First-principles data

Pd [Fm-3m, #225] / revTPSS / isotropically averaged Drude plasma energy: 7.483 eV / directionally averaged resistivity–mean free path product: 4.147 10⁻¹⁶ Ω m²; vs observed: plasma energy 5.5 eV
MoTaS₃Te [P3m1, #156], neutral vacancy on the molybdenum sublattice, 24-atom cell, from the pure elements / SevenNet-0 (machine-learned potential) (remark: doubtful: it includes the strain energy of another functional's geometry) / ΔEf: 5.21 eV
diamond cubic Si / revPBE / polycrystalline shear modulus in the Voigt-Reuss-Hill approximation: 61.92 GPa / Young's modulus (Voigt–Reuss–Hill average): 149.8 GPa / C11: 149.9 GPa / C12: 53.84 GPa / C44: 73.40 GPa / Hill-averaged Poisson ratio: 0.209; vs observed: shear modulus 65 GPa (single crystal, approximate), Young's modulus 169 GPa (diamond, 298 K, in the (111) plane), C11 166 GPa (cubic, single crystal, 298 K), C12 63.9 GPa (diamond, 300 K), C44 79 GPa (diamond, single crystal, 298 K, p-type, 160 ohm cm, Debye-Sears effect), Poisson's ratio 0.22 (298 K)
SnTi₅N₆ [C2/m, #12], lead substituting for titanium (site 1 of 3), 1 in 10 / LDA (remark: doubtful: it includes the strain energy of another functional's geometry) / ΔE_sub: 7.92 eV
Ge3As4 [P-43m] / PBE / V/N: 24.1 Å³ per atom
RbNaF2 [P4/mmm] / PBEsol / frequency of the highest optical mode at Γ in the computed cell: 276.4 cm-1
(1 1 1) fcc Au surface, 7.1 Å film / r2SCAN+D3(BJ) / N(E) within ~0.2 eV of EF: 0.294 states/eV per atom
(11-20) Al₅In₂ surface [R-3m, #166], 4.6 Å film / PBE / surface energy γ: 0.60 J m-2
SiO2 [I-4], (110) surface, 12.5 Å film / PBEsol / IP: 8.11 eV; vs observed: SiO2 (amorphous): ionisation energy 9.4 eV
Ca2Pb3Sn2Sb [P-4m2] / PBE / N(E) within ~0.4 eV of EF: 0.491 states/eV per atom
MoCrMg₂O₈ [Amm2, #38] / SevenNet-l3i5 (machine-learned potential) / polycrystalline shear modulus in the Voigt-Reuss-Hill approximation: 34.41 GPa / Young's modulus (Voigt–Reuss–Hill average): 85.86 GPa / frequency of the highest optical mode at Γ in the computed cell: 950.6 cm-1 / ΔH_mix relative to MgCrO₄ (Cmcm) and MgMoO₄ (Cmcm): 6.356 meV per atom
ceria (CeO2) [Fm-3m] / HSEsol / theoretical energy band gap: 3.63 eV; vs observed: band gap 3.2 eV (bulk)